Calculated properties

Q: What does r2SCAN+rVV10 give for Ta0.32Zr0.31Hf0.25Si0.12O2.16 glass (remark: a learned potential made the glass)?
A: The specific heat capacity in the harmonic approximation at 500 K is 0.409 J/g·K and the specific heat capacity in the harmonic approximation at 600 K is 0.424 J/g·K.

Task: estimate the r2SCAN+rVV10 result for silicon-carbon-hydrogen glass (19 at.% Si, 42 at.% C and 39 at.% H, 1.984 g/cc) (remark: a learned potential made the glass).
Answer: specific heat capacity in the harmonic approximation at 500 K 1.39 J/g·K and specific heat capacity in the harmonic approximation at 600 K 1.54 J/g·K

Task: estimate the r2SCAN+rVV10 result for In0.54Sn0.31Zr0.15O1.73 glass (remark: a learned potential made the glass).
Answer: specific heat capacity in the harmonic approximation at 500 K 0.439 J/g·K and specific heat capacity in the harmonic approximation at 600 K 0.452 J/g·K

Q: What does r2SCAN+rVV10 give for carbon-hydrogen glass (57 at.% C and 43 at.% H, 1.752 g/cc) (remark: a learned potential made the glass)?
A: The specific heat capacity in the harmonic approximation at 500 K is 1.72 J/g·K and the specific heat capacity in the harmonic approximation at 600 K is 1.98 J/g·K.

Task: estimate the r2SCAN+rVV10 result for In0.72Sn0.22Zn0.06Ox glass (remark: a learned potential made the glass).
Answer: specific heat capacity in the harmonic approximation at 100 K 0.166 J/g·K, specific heat capacity in the harmonic approximation at 150 K 0.240 J/g·K, specific heat capacity in the harmonic approximation at 200 K 0.297 J/g·K, specific heat capacity in the harmonic approximation at 250 K 0.338 J/g·K, specific heat capacity in the harmonic approximation at 300 K 0.367 J/g·K and specific heat capacity in the harmonic approximation at 400 K 0.403 J/g·K

Q: What does r2SCAN+rVV10 give for 56ZnO·34SnO₂·10WO₃ glass (remark: a learned potential made the glass)?
A: The specific heat capacity in the harmonic approximation at 500 K is 0.474 J/g·K and the specific heat capacity in the harmonic approximation at 600 K is 0.489 J/g·K.

Task: estimate the r2SCAN+rVV10 result for In0.41Sn0.23Ga0.19W0.17O1.87 glass (remark: a learned potential made the glass).
Answer: specific heat capacity in the harmonic approximation at 500 K 0.428 J/g·K and specific heat capacity in the harmonic approximation at 600 K 0.443 J/g·K

Task: estimate the r2SCAN+rVV10 result for Hf0.92Nb0.08O2.04 glass (remark: a learned potential made the glass).
Answer: specific heat capacity in the harmonic approximation at 500 K 0.331 J/g·K and specific heat capacity in the harmonic approximation at 600 K 0.342 J/g·K

Task: estimate the r2SCAN meta-GGA result for Fe0.83P0.17 glass (remark: a learned potential made the glass; some cells are partly ordered).
Answer: specific heat capacity in the harmonic approximation at 500 K 0.467 J/g·K and specific heat capacity in the harmonic approximation at 600 K 0.472 J/g·K

Q: What does r2SCAN+rVV10 give for amorphous Si54C46 at 2.253 g/cm³ (remark: a learned potential made the glass)?
A: The specific heat capacity in the harmonic approximation at 500 K is 0.997 J/g·K and the specific heat capacity in the harmonic approximation at 600 K is 1.05 J/g·K.

Task: estimate the r2SCAN+rVV10 result for amorphous As35In17Se48 (remark: a learned potential made the glass).
Answer: specific heat capacity in the harmonic approximation at 500 K 0.293 J/g·K and specific heat capacity in the harmonic approximation at 600 K 0.295 J/g·K

Q: What does r2SCAN meta-GGA give for Ti-B glass (30 at.% B, balance Ti) (remark: a learned potential made the glass)?
A: The specific heat capacity in the harmonic approximation at 100 K is 0.257 J/g·K, the specific heat capacity in the harmonic approximation at 150 K is 0.383 J/g·K, the specific heat capacity in the harmonic approximation at 200 K is 0.465 J/g·K, the specific heat capacity in the harmonic approximation at 250 K is 0.519 J/g·K, the specific heat capacity in the harmonic approximation at 300 K is 0.557 J/g·K and the specific heat capacity in the harmonic approximation at 400 K is 0.602 J/g·K.

Q: What does r2SCAN+rVV10 give for Sn0.68Zn0.14Hf0.12Ge0.06O1.86 glass (remark: a learned potential made the glass)?
A: The specific heat capacity in the harmonic approximation at 500 K is 0.437 J/g·K and the specific heat capacity in the harmonic approximation at 600 K is 0.452 J/g·K.

Task: estimate the r2SCAN+rVV10 result for silicon boron oxynitride glass (B/(Si+B) = 0.31, N/(N+O) = 0.45) (remark: a learned potential made the glass).
Answer: specific heat capacity in the harmonic approximation at 100 K 0.222 J/g·K, specific heat capacity in the harmonic approximation at 150 K 0.377 J/g·K, specific heat capacity in the harmonic approximation at 200 K 0.517 J/g·K, specific heat capacity in the harmonic approximation at 250 K 0.640 J/g·K, specific heat capacity in the harmonic approximation at 300 K 0.747 J/g·K and specific heat capacity in the harmonic approximation at 400 K 0.912 J/g·K

Q: What does r2SCAN meta-GGA give for Fe0.65Hf0.2Co0.09Si0.06 glass (remark: a learned potential made the glass)?
A: The specific heat capacity in the harmonic approximation at 100 K is 0.182 J/g·K, the specific heat capacity in the harmonic approximation at 150 K is 0.238 J/g·K, the specific heat capacity in the harmonic approximation at 200 K is 0.266 J/g·K, the specific heat capacity in the harmonic approximation at 250 K is 0.281 J/g·K, the specific heat capacity in the harmonic approximation at 300 K is 0.291 J/g·K and the specific heat capacity in the harmonic approximation at 400 K is 0.300 J/g·K.

Q: What does r2SCAN+rVV10 give for amorphous Ge17Se50Te33 (remark: a learned potential made the glass)?
A: The specific heat capacity in the harmonic approximation at 100 K is 0.196 J/g·K, the specific heat capacity in the harmonic approximation at 150 K is 0.227 J/g·K, the specific heat capacity in the harmonic approximation at 200 K is 0.242 J/g·K, the specific heat capacity in the harmonic approximation at 250 K is 0.249 J/g·K, the specific heat capacity in the harmonic approximation at 300 K is 0.254 J/g·K and the specific heat capacity in the harmonic approximation at 400 K is 0.259 J/g·K.

Task: estimate the r2SCAN meta-GGA result for Co0.75Ti0.14B0.11 glass (remark: a learned potential made the glass).
Answer: specific heat capacity in the harmonic approximation at 100 K 0.236 J/g·K, specific heat capacity in the harmonic approximation at 150 K 0.327 J/g·K, specific heat capacity in the harmonic approximation at 200 K 0.377 J/g·K, specific heat capacity in the harmonic approximation at 250 K 0.407 J/g·K, specific heat capacity in the harmonic approximation at 300 K 0.426 J/g·K and specific heat capacity in the harmonic approximation at 400 K 0.447 J/g·K

Task: estimate the r2SCAN+rVV10 result for Ge0.35Te0.29Se0.36 glass (remark: a learned potential made the glass).
Answer: specific heat capacity in the harmonic approximation at 500 K 0.270 J/g·K and specific heat capacity in the harmonic approximation at 600 K 0.271 J/g·K

Q: What does r2SCAN+rVV10 give for In0.62Ge0.18Sn0.13Zn0.07O1.62 glass (remark: a learned potential made the glass)?
A: The specific heat capacity in the harmonic approximation at 100 K is 0.174 J/g·K, the specific heat capacity in the harmonic approximation at 150 K is 0.251 J/g·K, the specific heat capacity in the harmonic approximation at 200 K is 0.311 J/g·K, the specific heat capacity in the harmonic approximation at 250 K is 0.355 J/g·K, the specific heat capacity in the harmonic approximation at 300 K is 0.387 J/g·K and the specific heat capacity in the harmonic approximation at 400 K is 0.428 J/g·K.

Q: What does r2SCAN+rVV10 give for silicon magnesium oxynitride glass (Mg/(Si+Mg) = 0.32, N/(N+O) = 0.4) (remark: a learned potential made the glass)?
A: The specific heat capacity in the harmonic approximation at 500 K is 0.997 J/g·K and the specific heat capacity in the harmonic approximation at 600 K is 1.06 J/g·K.

Q: What does r2SCAN+rVV10 give for Ge0.18As0.41Te0.41 glass (remark: a learned potential made the glass)?
A: The specific heat capacity in the harmonic approximation at 100 K is 0.191 J/g·K, the specific heat capacity in the harmonic approximation at 150 K is 0.223 J/g·K, the specific heat capacity in the harmonic approximation at 200 K is 0.237 J/g·K, the specific heat capacity in the harmonic approximation at 250 K is 0.245 J/g·K, the specific heat capacity in the harmonic approximation at 300 K is 0.249 J/g·K and the specific heat capacity in the harmonic approximation at 400 K is 0.253 J/g·K.

Task: estimate the r2SCAN+rVV10 result for Si0.54La0.4Ti0.06O1.8 glass (remark: a learned potential made the glass).
Answer: specific heat capacity in the harmonic approximation at 100 K 0.204 J/g·K, specific heat capacity in the harmonic approximation at 150 K 0.296 J/g·K, specific heat capacity in the harmonic approximation at 200 K 0.367 J/g·K, specific heat capacity in the harmonic approximation at 250 K 0.424 J/g·K, specific heat capacity in the harmonic approximation at 300 K 0.469 J/g·K and specific heat capacity in the harmonic approximation at 400 K 0.534 J/g·K

Task: estimate the r2SCAN+rVV10 result for As0.39Se0.42S0.19 glass (remark: a learned potential made the glass).
Answer: specific heat capacity in the harmonic approximation at 500 K 0.355 J/g·K and specific heat capacity in the harmonic approximation at 600 K 0.358 J/g·K

Q: What does r2SCAN+rVV10 give for amorphous Si90B10 oxynitride with 57% N (remark: a learned potential made the glass)?
A: The specific heat capacity in the harmonic approximation at 500 K is 0.980 J/g·K and the specific heat capacity in the harmonic approximation at 600 K is 1.05 J/g·K.